Task: estimate the r2SCAN result for Ho2Cu3AuSi4 (space group P-4m2).
Answer: density 8.58 g/cm³ and states at Fermi level 0.19 per eV per atom

Task: estimate the r2SCAN result for sodium vanadium selenide (NaVSe$_2$) (space group #166).
Answer: calculated band gap 0.22 eV

Q: What does r²SCAN+U give for lithium cobalt fluoride (Li$_2$CoF$_5$) (space group #15)?
A: The formation energy is -2.68 eV per atom.

Q: What does r2SCAN give for Mg2Zr (space group I4/mmm)?
A: The density is 3.47 g/cm³ and the states at Fermi level is 0.34 per eV per atom.

Q: What does HSE06 give for aluminum molybdenum oxide (AlMoO$_3$) (space group #148)?
A: The formation energy is -2.41 eV per atom.

Task: estimate the r²SCAN+rVV10 result for N$_2$OTe$_3$Th$_3$ (space group #139).
Answer: volume 23.0 Å³ per atom

Task: estimate the PBE result for half-Heusler RuSbV (space group #216).
Answer: formation energy -0.21 eV per atom

Task: estimate the PBE result for Sc4Pt7Al6 (space group Im-3m).
Answer: volume 16.7 Å³ per atom